[PBE] BiSbI6, isolated sheet, uniaxial Δa/a_0 = +1%, with a the shortest lattice vector (remark: doubtful): hole mass (harmonic mean over directions) = 2.824 m_e